Computed values

## Ir4Ru (I4/m), (100) face, film 12.1 angstroms in thickness
HSE06 hybrid DFT results
work function Φ: 5.11 eV

## KRbSe5 (Cm), (010) face, film 8.4 angstroms in thickness
HLE16 results
ionization energy: 5.49 eV